DFT results

Within RPBE//rev-vdW-DF2, the bond-breaking step CH3OH* → CH3O* + hydrogen adatom on molybdenum (321) with a preadsorbed CO density of 9.0 nm⁻² (surface cell area 1.11 nm²) (remark: the layer has a lower arrangement that the search missed; the layer rearranges into a higher form than its reference, and a lower one may exist; the search may have missed a lower arrangement of the layer) is found to have a transition-state energy relative to the adsorbed reactant of 0.82 eV and a ΔETS relative to the clean surface (gas-phase reference for both) of 0.58 eV.

the reaction H2O2* → 2 OH* on Ir(111) precovered with 1.9 hfac per nm² (1.61 nm² cell, hfac: hexafluoroacetylacetonate) was studied in optB88-vdW//rev-vdW-DF2 (remark: the same calculation in rev-vdW-DF2 missed its lab check on clean surfaces' barriers; an adsorbed state may be short-lived; the saddle has no imaginary mode on a rigid slab; the saddle is mainly another motion than the bond's breaking), where its transition-state energy relative to the adsorbed reactant equals 0.01 eV.

RhO* → Rh* + O* on Rh(100) was studied in rev-vdW-DF2 (remark: this method missed its lab check), where its transition-state energy relative to the adsorbed reactant equals 0.25 eV.

the reaction Ru(CH2CHCHCH2)(CO)3* → Ru(CH2CHCHCH)(CO)3* + H* on Ru(0001) precovered with 7.5 NH per nm² (1.59 nm² cell) was studied in optB88-vdW//rev-vdW-DF2 (remark: the same calculation in rev-vdW-DF2 missed its lab check on clean surfaces' barriers; a ligand is bound by another atom than usual; the layer has a lower arrangement that the search missed), where its transition-state energy relative to the adsorbed reactant equals 0.59 eV.

Within r2SCAN+rVV10//rev-vdW-DF2, Ni(CH2CHCH)* → Ni* + CH2CHCH* (NiAl(110), Al/Ni-terminated, precovered with 6.4 Al(CH3) nm⁻²) (surface cell area 0.94 nm²) (remark: the same calculation in rev-vdW-DF2 missed its lab check on clean surfaces' barriers; the layer rearranges into a higher form than its reference, and a lower one may exist; an adsorbed state may be short-lived) is found to have a transition-state energy relative to the adsorbed reactant of 0.55 eV and an activation energy of the reverse reaction from the separately adsorbed products of 0.77 eV.